Computed values

When atomic C adsorbed on Ru(0001) precovered with 5.9 I per nm² (1.02 nm² cell) is calculated with optB88-vdW//rev-vdW-DF2 (remark: the same calculation in rev-vdW-DF2 missed its lab check on clean surfaces), the formation energy ΔEf with respect to gaseous CH4 and H2 is 1.81 eV and the change in E_ads with respect to the pristine surface (positive = less strongly bound) is 0.66 eV.
When CH3CH2C(O)CHCHCHCHCH on Mo(110) is calculated with rev-vdW-DF2 (remark: this method missed its lab check), the formation energy taking CH4(g), H2O(g) and H2(g) as reference states is 4.37 eV.
We ran DFT-HSE06 on the F_O defect in melt-quenched amorphous InGaZnO4 (quench rate: 3 K/ps) (on the site of the oxygen atom that had bonds of 1.87, 2.06 and 2.12 Å to Ga, Zn and In, EF at the bottom of the conduction band, with respect to ½F2 and ½O2) (remark: a learned potential made the glass; not checked against measurements; one site in one model) and found that its formation energy in charge state -1 is 0.43 eV.
We ran rev-vdW-DF2 on PO on Rh(111) (remark: this method missed its lab check) and found that its formation energy taking H2O(g), PH3(g) and H2(g) as reference states is -2.24 eV.